r²SCAN gives ZnSnP2 [P-4m2] a largest longitudinal e of 0.01 C/m², a largest longitudinal d of 0.1 pC/N, a largest shear d of 0.4 pC/N, a size of hydrostatic d of 0.0 pC/N, a largest longitudinal g of 1.0 mV m/N and a largest thickness coupling k2 of 0.0 %.

HSE06+SOC predicts that InMo3Se3 [No. 176] has a undoped carriers of each sign (300 K) of 4.4e+19 per cm³, a undoped carriers of each sign (600 K) of 6.4e+19 per cm³ and a undoped carriers of each sign (900 K) of 8.8e+19 per cm³.

r²SCAN predicts that AgCu2PdF8 [C2/m] (remark: may be too low, without LO-TO splitting) has a highest phonon frequency of 493 cm-1.

r²SCAN predicts that MgH2Se2O8 [P21/c] has a rms displacement at 298 K (Mg, a) of 0.096 Å, a rms displacement at 298 K (Mg, b) of 0.096 Å, a rms displacement at 298 K (Mg, c) of 0.110 Å, a rms displacement at 298 K (H, a) of 0.208 Å, a rms displacement at 298 K (H, b) of 0.151 Å and a rms displacement at 298 K (H, c) of 0.183 Å.